Calculated properties

FLi3Pt2 (R-3m); r2SCAN+rVV10; maximum directional plasma frequency ωp,max: 7.52 eV; plasma frequency anisotropy (ωp,max − ωp,min): 6.76 eV
HfInS2 (R-3m); r2SCAN+rVV10; maximum directional plasma frequency ωp,max: 5.30 eV; plasma frequency anisotropy (ωp,max − ωp,min): 3.91 eV
InPd2Pr (P63/mmc); r2SCAN+rVV10; maximum directional plasma frequency ωp,max: 5.21 eV; plasma frequency anisotropy (ωp,max − ωp,min): 1.36 eV
AlCMg2 (P-3m1); r2SCAN+rVV10; maximum directional plasma frequency ωp,max: 5.47 eV; plasma frequency anisotropy (ωp,max − ωp,min): 2.50 eV
BC3Ta3W (Cmcm); r2SCAN+rVV10; maximum directional plasma frequency ωp,max: 6.77 eV; plasma frequency anisotropy (ωp,max − ωp,min): 4.50 eV
IrPtTe3 (R-3m); r2SCAN+rVV10; maximum directional plasma frequency ωp,max: 5.09 eV; in-plane averaged ωp: 5.09 eV
Ge3Pb2Y3 (Cmcm); r2SCAN+rVV10; maximum directional plasma frequency ωp,max: 5.08 eV; plasma frequency anisotropy (ωp,max − ωp,min): 3.33 eV
TaNbTe6 (Pm); r2SCAN+rVV10; maximum directional plasma frequency ωp,max: 4.96 eV; in-plane averaged ωp: 3.84 eV